formula & system & method & remark & relative enthalpy ΔH at 298 K (isolated reactants taken as zero) [kJ/mol] \\
\hline
reactant complex of the gas-phase abstraction Cu(hfac)(cod) + OH → Cu(cyclo[CH2CH2CHCHCH2CHCHCH])(hfac) + H2O & doublet; cod: 1,5-cyclooctadiene, hfac: hexafluoroacetylacetonate & ωB97M-V//ωB97X-D3(BJ) & not checked against measurements & -140.0 \\